Computed values

| crystal | system | theory | remark | solution energy at the most stable site per atom, relative to α-rhombohedral B [eV] |
|---|---|---|---|---|
| excess boron atom in a-WN | avg. over cells, w/o ZPE | RPBE on rescaled r²SCAN geometries | not checked against measurements; a most stable site has a host atom moved to another place, and a lower one may have been missed; a learned potential made the glass | -1.01 |